Calculated properties

Sr2BiNbO6 in Pmm2, on the lattice of Ba2BiNbO6 | DFT (PBE) (remark: doubtful) | mean electron effective mass 2.11 m_e
AlGa₃As₄ in Pm, [001]–[100] shear strain: +1.5% | hybrid DFT (HSE06) | theoretical band gap 1.22 eV; vs observed: Ga0.75Al0.25As (alloy, F-43m): band gap = 1.81 eV (film, 300 K, direct, reflectivity)